First-principles data

1. VWSSe3 (P3m1), +2% biaxial strain in the (0001) plane: PBE+D3(BJ) volume 19.5 Å³/atom